First-principles data

1. Ba-Au-Sn compound BaAu3Sn4 (No. 123): r²SCAN d_NN(Au–Au) 2.75 angstrom, distance between the nearest gold and tin atoms 2.82 angstrom, distance between the nearest barium and gold atoms 3.69 angstrom
2. LuNiB4 (Pbam): r²SCAN Ni quadrupolar coupling magnitude 12.3 MHz, highest Ni NQR frequency 6.21 MHz
3. Nb2C (Pnma): r²SCAN (remark: metallic, and in good metals electrons carry most of the heat) electronic contribution to the thermal conductivity at room temperature (Wiedemann–Franz law) 20 W/mK, B/G 1.88, compressional wave velocity 7.23 km/s, transverse sound velocity 4.04 km/s, mean sound speed 4.49 km/s, Debye temperature θ_D 554 K, κ_ph,min 1.5 W/mK [measured: NbC0.5 (alloy, rhombic): Debye temperature = 662 K (calorimetric)]
4. aluminum germanide (AlGe) (No. 8): r²SCAN orbital-resolved DOS at E_F for Al 3p (eV⁻¹ per Al atom) 0.074, orbital-resolved DOS at E_F for Ge 4s (eV⁻¹ per Ge atom) 0.028, orbital-resolved DOS at E_F for Ge 4p (eV⁻¹ per Ge atom) 0.24
5. lanthanum rhodium boride (LaRh4B) (No. 191): r²SCAN orbital-resolved DOS at E_F for La 5d (eV⁻¹ per La atom) 0.48, orbital-resolved DOS at E_F for La 4f (eV⁻¹ per La atom) 0.076, orbital-resolved DOS at E_F for Rh 4d (eV⁻¹ per Rh atom) 1.11, orbital-resolved DOS at E_F for B 2p (eV⁻¹ per B atom) 0.33
6. Ba2NiTe4O10Cl2 (P-1): r2SCAN+U shifted to the HSE06 gap threshold energy for direct absorption of 1 per micrometer 4.59 eV, theoretical optical absorption onset relative to E_g 0.08 eV, threshold energy for direct absorption of 10 per micrometer 5.41 eV, α_dir(589 nm) 0.00 per μm, η_max of an ideal 0.5 μm thick solar cell (direct transitions only) 0.0 %
7. C4H7N3O2 (P21/c): r2SCAN+rVV10 distance between the nearest hydrogen and oxygen atoms 0.97 angstrom, distance between the nearest hydrogen and nitrogen atoms 1.02 angstrom, distance between the nearest carbon and hydrogen atoms 1.08 angstrom, distance between the nearest carbon and oxygen atoms 1.26 angstrom, distance between the nearest carbon and nitrogen atoms 1.33 angstrom
8. C12H10N2S2 (No. 4): r2SCAN+rVV10 average Bader volume per C atom 10.6 Å^3, average Bader volume per H atom 6.7 Å^3, average Bader volume per N atom 15.7 Å^3, average Bader volume per S atom 25.5 Å^3
9. RbGdSiSe4 (No. 4): r2SCAN+rVV10 atomic volume 28.7 Å^3/atom
10. LaMg2GeN (No. 63): r²SCAN orbital-resolved DOS at E_F for La 5d (eV⁻¹ per La atom) 0.19, orbital-resolved DOS at E_F for La 4f (eV⁻¹ per La atom) 0.019, orbital-resolved DOS at E_F for Ge 4s (eV⁻¹ per Ge atom) 0.003, orbital-resolved DOS at E_F for Ge 4p (eV⁻¹ per Ge atom) 0.19, orbital-resolved DOS at E_F for N 2p (eV⁻¹ per N atom) 0.009
11. yttrium nickel phosphide (Y2Ni3P4) (No. 115): r²SCAN modulus of rigidity (G) 90.3 GPa, E 224 GPa, Poisson's ratio σ 0.24, crystallographic density D_x 5.83 g/cm³, inverse volume compressibility 142 GPa, Ranganathan–Ostoja-Starzewski anisotropy index 0.14
12. lanthanum tantalum sulfide (LaTaS4) (No. 141): r2SCAN+rVV10 valence-band hole effective mass within the ab plane 1.7 m_e, m_h* along c 1.4 m_e